First-principles data

DFT-LDA run on bilayer of H-WSTe (S-W-Te from the bottom) on MoSe2 in AbA AbA stacking, anion positions in capital letters, lowest plane first, strained to remove the lattice mismatch (remark: not checked against measurements) finished: total energy relative to the AbA BcB configuration = 82.86 meV per unit cell, distance from the top atomic plane of the lower layer to the bottom atomic plane of the upper layer = 3.701 Å, electrostatic potential difference (vacuum above minus vacuum below) = 1338.8 mV
r2SCAN+rVV10 run on MoSSe-on-MoSe2 heterobilayer in AbA CaC registry (Se-Mo-S with Se at the interface), anion positions in capital letters, lowest plane first, strained to remove the lattice mismatch (remark: not checked against measurements) finished: total energy relative to the AbA BcB configuration = -0.51 meV per unit cell, distance from the top atomic plane of the lower layer to the bottom atomic plane of the upper layer = 3.282 Å, electrostatic potential difference (vacuum above minus vacuum below) = -688.2 mV, interlayer shear mode of rigid layers = 17.0 cm-1, wavenumber of the rigid-layer breathing mode = 29.8 cm-1, electron transfer from the bottom layer to the top layer = -1.28 ×10¹² cm⁻²
r2SCAN+rVV10 run on a parallel bilayer of MoSe2 with its upper layer shifted 1/6 of the cell's long diagonal from AbA AbA stacking, at +2% biaxial strain, sites lettered from the bottom, anions in capitals, AbA BcB is at 1/3 (remark: not checked against measurements) finished: total energy relative to the AbA BcB configuration = 49.46 meV per unit cell, distance from the top atomic plane of the lower layer to the bottom atomic plane of the upper layer = 3.601 Å, electrostatic potential difference (vacuum above minus vacuum below) = -8.9 mV
r2SCAN+rVV10 run on bilayer of WSSe (Se-W-S from the bottom) on WSe2 midway between AbA BcB and AbA CaC stacking, anion positions in capital letters, lowest plane first, strained to remove the lattice mismatch (remark: not checked against measurements) finished: total energy relative to the AbA BcB configuration = 13.50 meV per unit cell, distance from the top atomic plane of the lower layer to the bottom atomic plane of the upper layer = 3.409 Å, electrostatic potential difference (vacuum above minus vacuum below) = -701.3 mV
r2SCAN+rVV10 run on parallel bilayer of WS2 on MoS2 with its upper layer shifted 5/6 of the cell's long diagonal from AbA AbA stacking, sites lettered from the bottom, anions in capitals, strained to a common lattice, AbA BcB is at 1/3 (remark: not checked against measurements) finished: total energy relative to the AbA BcB configuration = 41.69 meV per unit cell, distance from the top atomic plane of the lower layer to the bottom atomic plane of the upper layer = 3.465 Å, electrostatic potential difference (vacuum above minus vacuum below) = 29.0 mV
r2SCAN+rVV10 run on bilayer of MoSSe (Se-Mo-S from the bottom) on WSe2 midway between AbA BcB and AbA CaC stacking, anion positions in capital letters, lowest plane first, strained to remove the lattice mismatch (remark: not checked against measurements) finished: total energy relative to the AbA BcB configuration = 14.13 meV per unit cell, distance from the top atomic plane of the lower layer to the bottom atomic plane of the upper layer = 3.398 Å, electrostatic potential difference (vacuum above minus vacuum below) = -757.1 mV
r2SCAN+rVV10 run on intermediate structure of parallel bilayer WS2 halfway between the AbA BcB and AbA CaC configurations, ε_biaxial = -4%, registry given bottom first, anions in caps (remark: not checked against measurements) finished: total energy relative to the AbA BcB configuration = 11.64 meV per unit cell, distance from the top atomic plane of the lower layer to the bottom atomic plane of the upper layer = 3.282 Å
DFT-LDA run on bilayer of WSSe (Se-W-S from the bottom) on WSSe (S-W-Se from the bottom) in AbA AbA stacking, site order: bottom to top, uppercase = anion (remark: not checked against measurements) finished: total energy relative to the AbA BcB configuration = 60.72 meV per unit cell, distance from the top atomic plane of the lower layer to the bottom atomic plane of the upper layer = 3.829 Å
rev-vdW-DF2 run on a parallel bilayer of H-MoTe2 in AbA AbA stacking, at +2% biaxial strain, sites lettered from the bottom, anions in capitals (remark: not checked against measurements; sensitive to the choice of valence shells) finished: total energy relative to the AbA BcB configuration = 100.67 meV per unit cell, distance from the top atomic plane of the lower layer to the bottom atomic plane of the upper layer = 4.169 Å
r2SCAN+rVV10 run on a parallel bilayer of H-WTe2 on H-MoTe2 in AbA AbA stacking, sites lettered from the bottom, anions in capitals, strained to a common lattice (remark: not checked against measurements) finished: total energy relative to the AbA BcB configuration = 80.98 meV per unit cell, distance from the top atomic plane of the lower layer to the bottom atomic plane of the upper layer = 4.265 Å, electrostatic potential difference (vacuum above minus vacuum below) = 18.3 mV
RPA@PBEsol on r2SCAN+rVV10 geometries run on bilayer of H-WSTe (S-W-Te from the bottom) on WSe2 midway between AbA BcB and AbA CaC stacking, anion positions in capital letters, lowest plane first, strained to remove the lattice mismatch (remark: not checked against measurements; sensitive to the layer spacing, which this method didn't relax) finished: total energy relative to the AbA BcB configuration = 17.39 meV per unit cell
optB86b-vdW run on a parallel bilayer of MoSe2 on WSe2 in AbA CaC stacking, sites lettered from the bottom, anions in capitals, strained to a common lattice (remark: not checked against measurements; sensitive to the choice of valence shells) finished: total energy relative to the AbA BcB configuration = 1.10 meV per unit cell, distance from the top atomic plane of the lower layer to the bottom atomic plane of the upper layer = 3.186 Å
r2SCAN+rVV10 run on a parallel bilayer of MoS2 with its upper layer shifted 5/12 of the cell's long diagonal from AbA AbA stacking, at +4% biaxial strain, sites lettered from the bottom, anions in capitals, AbA BcB is at 1/3 (remark: not checked against measurements) finished: total energy relative to the AbA BcB configuration = 9.69 meV per unit cell, distance from the top atomic plane of the lower layer to the bottom atomic plane of the upper layer = 3.113 Å, electrostatic potential difference (vacuum above minus vacuum below) = -42.3 mV
HSE06-D3(BJ) on r2SCAN+rVV10 geometries run on intermediate structure of parallel bilayer WSe2 halfway between the AbA BcB and AbA CaC configurations, ε_biaxial = -4%, registry given bottom first, anions in caps (remark: not checked against measurements; sensitive to the layer spacing, which this method didn't relax) finished: total energy relative to the AbA BcB configuration = 27.28 meV per unit cell
DFT-LDA run on bilayer of MoSSe (S-Mo-Se from the bottom) on MoSSe (Se-Mo-S from the bottom) midway between AbA BcB and AbA CaC stacking, site order: bottom to top, uppercase = anion (remark: not checked against measurements) finished: total energy relative to the AbA BcB configuration = 21.28 meV per unit cell, distance from the top atomic plane of the lower layer to the bottom atomic plane of the upper layer = 2.988 Å
optB86b-vdW run on bilayer of WSSe (Se-W-S from the bottom) on MoSSe (Se-Mo-S from the bottom) midway between AbA BcB and AbA CaC stacking, anion positions in capital letters, lowest plane first, strained to remove the lattice mismatch (remark: not checked against measurements; sensitive to the choice of valence shells) finished: total energy relative to the AbA BcB configuration = 11.57 meV per unit cell, distance from the top atomic plane of the lower layer to the bottom atomic plane of the upper layer = 3.226 Å